According to DFT-r2SCAN, GaV4Ge (space group P4/mmm) has a D(E) averaged from about 0.2 eV below to about 0.2 eV above EF of 0.713 states/eV per atom.
At the optPBE-vdW level, the (001) face of SnAg2Pd3 (space group P2/m) (20.8 Å thick film) shows a D(E) averaged from about 0.2 eV below to about 0.2 eV above EF of 0.339 states/eV per atom.
According to DFT (LDA), WFe3 (space group Pm-3m) has a D(E) averaged from about 0.2 eV below to about 0.2 eV above EF of 1.364 states/eV per atom, an average vF of 2.794 10⁵ m/s, a maximum atom-resolved spin moment of 0.000 μ_B and a spin polarization near the Fermi level of -33.35 %.
According to DFT-r2SCAN, a (001) film of Pd4Au5 (about 12 Å thick ({100} on the underlying cubic axes)) has a D(E) averaged from about 0.2 eV below to about 0.2 eV above EF of 0.609 states/eV per atom.
According to DFT-PBEsol, the (100) face of La2MgN2 (space group I4/mmm) (9.3 Å thick film) has a D(E) averaged from about 0.2 eV below to about 0.2 eV above EF of 0.554 states/eV per atom.
According to DFT-PBEsol, the (100) face of Pt2Sc2Mg (space group P4/mbm) (11.2 Å thick film) (remark: doubtful) has a D(E) averaged from about 0.2 eV below to about 0.2 eV above EF of 0.807 states/eV per atom.
At the DFT (LDA) level, the (100) face of InZrSc2 (space group I-4m2) (6.5 Å thick film) shows a D(E) averaged from about 0.2 eV below to about 0.2 eV above EF of 1.581 states/eV per atom.
At the AM05 level, the (100) face of Sn2Nb (space group I4/mmm) (5.4 Å thick film) shows a D(E) averaged from about 0.2 eV below to about 0.2 eV above EF of 0.691 states/eV per atom.